Calculated properties

With r2SCAN, we obtain for Ag migration by the interstitial mechanism in HfZrO4 (space group Pc) (an ordered alloy, path: the lowest for long-range travel along one line, charge +1) (remark: not checked against measurements) a migration energy of 1.26 eV.
With r2SCAN, we obtain for a native Si interstitial (Si_i) in pentamolybdenum trisilicide (space group I4/mcm) (remark: this method missed its lab check on diffusion in compounds) an Em in the basal plane of 1.37 eV, an Ea for diffusion in the a–b plane, formation energy included, stoichiometric material at 300 °C of 6.32 eV, a migration energy along the c axis of 0.22 eV and a defect formation energy plus migration barrier along the c axis, stoichiometric crystal at 300 °C of 5.17 eV.
Calculations on As migration by the interstitial mechanism in monoclinic ZrO2 (space group P21/c) (path: the lowest for long-range travel within one plane, charge -1) with PBEsol (remark: not checked against measurements) yield a migration energy of 1.89 eV, a migration volume (positive if pressure raises the barrier) of 17.7 Å³, a ∂Em/∂ε_biax in the (001) plane, tensile strain positive of -66 meV/% and a strain sensitivity of the diffusion (migration) barrier, ∂Em/∂ε, uniaxial stress along [100], tension positive of -108 meV/%.
With PBEsol, we obtain for the Mo adatom on Si-terminated A15 Mo3Si(111) (ideal cut, lowest-energy termination) (remark: the same calculation in r2SCAN missed its lab check on pure metals' adatoms; its lowest form is Mo on Si's site plus Si adatom; a lower path may exist; this ideal face wouldn't be stable in equilibrium) a migration energy of 1.92 eV, a total activation energy of diffusion (E_form + E_mig), stoichiometric crystal at 300 °C of 2.45 eV and a migration barrier counted from the lowest metastable state on its path of 1.77 eV.
Calculations on V_AlV_Zr in zirconium trialuminide (space group I4/mmm) (D023 structure) with RPBE (remark: the same calculation in r2SCAN missed its lab check on diffusion in compounds; a lower path may exist) yield an Em in the basal plane of 2.05 eV, an Ea for diffusion in the a–b plane, formation energy included, stoichiometric material at 300 °C of 4.76 eV, an activation energy for basal migration, measured from the lowest-lying metastable configuration on the path of 1.95 eV, a migration energy along the c axis of 2.70 eV, a defect formation energy plus migration barrier along the c axis, stoichiometric crystal at 300 °C of 5.41 eV and a migration barrier along the c axis relative to the lowest metastable state on the path of 2.38 eV.
Calculations on Al_i migration in divanadium nitride (space group P-31m) with PBEsol on r2SCAN geometries (remark: not checked against measurements) yield an in-plane migration barrier, (001) plane of 1.41 eV, a migration energy for three-dimensional diffusion of 1.72 eV and a transition-state solution energy of Al, highest saddle, vs. elemental bulk Al of 6.80 eV.
Calculations on Ru migration by the interstitial mechanism in TiC (space group Fm-3m) with HSE06 on r2SCAN geometries (remark: not checked against measurements; a hybrid on so coarse a k-mesh is unreliable in a metal) yield a migration energy for three-dimensional diffusion of 1.51 eV.
With PBEsol on r2SCAN geometries, we obtain for Sn_i migration in titanium disilicide (space group Fddd) (axes a < b < c) (remark: not checked against measurements) an energy barrier for migration parallel to [10-1] of 1.73 eV, a migration energy for three-dimensional diffusion of 1.91 eV, a transition-state solution energy of Sn, highest saddle, vs. elemental bulk Sn of 5.41 eV, a ΔE (true interstitial − most stable form, on a host atom's site) of 3.12 eV and an activation energy for migration as a true interstitial, with no stop on a host atom's site of 2.27 eV.
With r2SCAN, we obtain for a single Si vacancy at the Si-terminated (110) surface of B20 RhSi (ideal cut, lowest-energy termination) (remark: this method missed its lab check on pure metals' adatoms; a lower path may exist) a migration barrier across [001] of 2.08 eV and a ΔEf + ΔEm for diffusive transport perpendicular to [001], stoichiometric crystal at 300 °C of 2.74 eV.
With RPBE on r2SCAN geometries, we obtain for Co diffusing by the vacancy mechanism in AlNTi2 (space group P63/mmc) (on Al's site, paired with a vacancy of Al) (remark: not checked against measurements; activation energies built on it missed their lab check) an in-plane migration barrier, (001) plane of 0.75 eV and a peak energy of the highest impurity–vacancy exchange step, measured from the most strongly bound impurity–vacancy pair of 0.62 eV.
Calculations on Co diffusing by the vacancy mechanism in ruthenium metal (space group P63/mmc) (on Ru's site, paired with a vacancy of Ru) with PBEsol on r2SCAN geometries (remark: not checked against measurements) yield a migration energy for three-dimensional diffusion of 2.13 eV, a peak energy of the highest impurity–vacancy exchange step, measured from the most strongly bound impurity–vacancy pair of 1.92 eV and an impurity–vacancy binding energy (positive if attractive) of 0.11 eV.
Calculations on Cu migration by the vacancy mechanism in MoN (space group Pnma) (on Mo's site, paired with a vacancy of Mo, axes b < c < a) with PBEsol on r2SCAN geometries (remark: not checked against measurements; the perfect host can distort, which makes this less sure; a structure wasn't relaxed in its final electronic state; activation energies built on it missed their lab check) yield an energy barrier for migration parallel to [010] of 2.82 eV, an upper bound on Em for in-plane migration in (100) of 3.07 eV, an upper limit on the migration energy for diffusion in all three dimensions of 3.33 eV and a peak energy of the highest impurity–vacancy exchange step, measured from the most strongly bound impurity–vacancy pair of 2.82 eV.